a-InGaZnO (In:Ga:Zn = 10:1:1), O atom (bonded to 2 In and 1 Ga; 3.31 Å from the defect) at an O vacancy holding one H (charge -1; as H on metal; the missing O was bonded to 4 In; nearest metals In at 2.0 Å, In at 2.0 Å, In at 2.5 Å, In at 2.5 Å and Zn at 3.4 Å) | r²SCAN (remark: such values missed their lab check; a learned potential made the glass; it may ionize in a larger cell; metals trap two of the electrons, and in HSE06 such forms are almost never as stable as charge +1) | ¹⁷O quadrupolar coupling constant C_Q: 3.44 MHz | EFG tensor asymmetry: 0.68
parallel bilayer of GaSe-type AlSe on PtSe2 midway between AbC AbbA and AbC BccB stacking, stacking notation starts at the bottom, capitals mark anions, common in-plane lattice imposed on the layers | optB86b-vdW (remark: not checked against measurements; sensitive to the choice of valence shells) | energy relative to AbC AbbA stacking: 18.03 meV per unit cell | d_int (distance between the layers' facing atomic planes): 3.249 Å